Computed values

crystal	symmetry	system	functional	result
Zn<sub>6</sub>Cd<sub>4</sub>Se<sub>3</sub>STe<sub>6</sub>	Cm	-	PET-MAD-S 1.6+D3(BJ) (machine-learned potential)	G<sub>Hill</sub> 19.68 GPa; aggregate Young's modulus Y (VRH) 52.08 GPa; largest normal-mode wavenumber at the simulation cell's Brillouin-zone center 274.5 cm-1; alloy formation enthalpy from the R3m parent compounds Cd<sub>2</sub>Zn<sub>3</sub>S<sub>2</sub>Te<sub>3</sub> and Cd<sub>2</sub>Zn<sub>3</sub>Se<sub>2</sub>Te<sub>3</sub> 5.705 meV per atom; Poisson's ratio (Hill) 0.324; polycrystalline P-wave velocity 3.666 km s⁻¹
PtSbAs (001)	P2<sub>1</sub>/c	film thickness 6.3 Å	HISS	D(E) averaged from about 0.2 eV below to about 0.2 eV above E<sub>F</sub> 0.271 states/eV per atom
Ni<sub>6</sub>Co<sub>2</sub>SiGe<sub>3</sub>	Pm	neutral Si-on-Co antisite (next to 3 Ge, 8 Ni and 2 Si), 24-site supercell, all Δμ = 0 relative to the elemental phases	PET-OMat-S (machine-learned potential)	defect formation energy 1.1 eV
LaBa<sub>3</sub>S<sub>4</sub>	P2/c	-	r²SCAN	D(E) averaged from about 0.4 eV below to about 0.4 eV above E<sub>F</sub> 0.298 states/eV per atom
Ga<sub>2</sub>IrSc	-	thin (110)-oriented layer, thickness ≈ 8 Å, indices referred to the ordered cell, Hf substituted for the outermost Sc	mBEEF	computed energy gap 0.0 eV
Ca2CdO3	-	(001) film, about 10 Å thick ({110} on the underlying cubic axes)	HSEsol	computed E<sub>g</sub> (direct) 2.653 eV
Cd<sub>2</sub>Gd	P6/mmm	-	HISS	D(E) averaged from about 0.4 eV below to about 0.4 eV above E<sub>F</sub> 0.508 states/eV per atom; spin polarization P close to the Fermi level 18.28 %; maximum site-projected spin moment 7.402 μB
CdBa<sub>2</sub>	I4/mmm	-	vdW-DF3-opt1	D(E) averaged from about 0.4 eV below to about 0.4 eV above E<sub>F</sub> 1.052 states/eV per atom
Al6As5Sb	R3	neutral Sb-on-As antisite (site 2 of 3), 48-atom cell	HSE06	avg. 1NN radial relaxation around the defect (+ outward, − inward) 0.143 Å; largest host-atom relaxation distance 0.146 Å
AgAu<sub>4</sub>Nb	P4/mmm	neutral Au vacancy (next to 8 Au and 4 Nb), 24-site supercell, all Δμ = 0 relative to the elemental phases	PBEsol	defect formation energy 1.8 eV
Zn<sub>2</sub>MgO<sub>3</sub>	P3m1	Ag on the Zn site (site 4 of 4), sublattice concentration 1/16	r²SCAN+rVV10	cell spin magnetic moment 1 μB; maximum site-projected spin moment 0.273 μB
Al2NP	R3m	(11-20) surface, 6.9 Å film	PBEsol	ionization energy 5.3 eV
Ti<sub>3</sub>Hf<sub>4</sub>C<sub>2</sub>N<sub>5</sub>	R3m	-	mBEEF	D(E) averaged from about 0.4 eV below to about 0.4 eV above E<sub>F</sub> 0.298 states/eV per atom
In<sub>3</sub>Al<sub>2</sub>ScN<sub>6</sub>	P31m	-	MS2	harmonic mean of the directional hole effective masses 0.525 mₑ; alloy formation enthalpy from the P3m1 parent compounds AlInN<sub>2</sub> and ScInN<sub>2</sub> -12.26 meV per atom
Ti4WIn3	P4/mmm	-	HISS	D(E) averaged from about 0.4 eV below to about 0.4 eV above E<sub>F</sub> 0.464 states/eV per atom
Hf3SnO8	C2/m	neutral O vacancy (site 2 of 3), 36-atom cell	HSE06	computed max. energy gap near E<sub>F</sub> 3.214 eV; computed energy of the lowest unoccupied state relative to the highest occupied state 3.214 eV